First-principles data

| compound | symmetry | functional | result |
|---|---|---|---|
| barium copper arsenide BaCu<sub>2</sub>As<sub>4</sub> | I4/mmm | r²SCAN | volume per atom 22.6 Å3/atom |
| Sr3CdO4 | Pm-3m | r²SCAN | volume per atom 16.1 Å3/atom |
| Ca<sub>3</sub>MnNi<sub>8</sub> intermetallic | R3m | r²SCAN | magnetization M 0.55 Bohr magnetons per atom |
| PdSe2I2Br4 | P-1 | HSE | calculated direct band gap 2.00 eV |
| Heusler Pd2ZrAl | Fm-3m | r²SCAN | volume per atom 16.6 Å3/atom |
| calcium aluminum molybdenum oxide Ca<sub>2</sub>AlMoO<sub>6</sub> | P2<sub>1</sub>/c | r2SCAN+U | volume per atom 10.9 Å3/atom |
| Sr<sub>2</sub>CrWO<sub>6</sub> double perovskite | I4/m | r2SCAN+U+rVV10 | volume per atom 12.6 Å3/atom |
| rhombohedral Li2HgSc2Te5 | R3m | r2SCAN+rVV10 | volume per atom 27.3 Å3/atom |